Simulation summary

crystal; space group; system; theory; remark; result
hexagonal Ta4Rh3; P6/mmm, no. 191; Va_Ta^{×} center (15-fold site), calculated in a cell of 28 atoms; HSEsol; -; density of states within about 0.4 eV of the Fermi level 0.523 states/eV per atom
(001) triclinic Nb4Ru5Ir surface; P-1, no. 2; 12.2 Å thick film; PBEsol; -; work function 4.12 eV
TaPtZn2; P4mm; -; PET-OMat-S (machine-learned potential); -; "shear modulus (Hill average) 65.58 GPa; Young's modulus (Hill average) 170.2 GPa; elastic constant C11 226.1 GPa; elastic constant C12 101.8 GPa; elastic constant C13 109.9 GPa; elastic constant C33 173.9 GPa"
(010) orthorhombic Ga2AlPAs2 surface; Imm2, no. 44; 17.8 Å thick film; LDA; doubtful: it includes the strain energy of another functional's geometry; surface energy 0.78 J/m2